First-principles data

CaRh₂Ge₂ (I4/mmm, #139), (100) slab, 8.2 Å thick film by r²SCAN-L (remark: doubtful: it includes the strain energy of another functional's geometry) -> surface energy 1.40 J/m2